- hexagonal AlC3Ti4 (space group P63/mmc): r²SCAN shear modulus 150 GPa, Young's modulus 353 GPa
- cubic Nb6SbSn (space group Pm-3): r²SCAN shear modulus 64 GPa, Young's modulus 170 GPa
- Ca6Sn2O (space group Fm-3m): r²SCAN shear modulus 39 GPa, Young's modulus 91 GPa
- hexagonal Co3Ni (space group P63/mmc): r²SCAN shear modulus 114 GPa, Young's modulus 293 GPa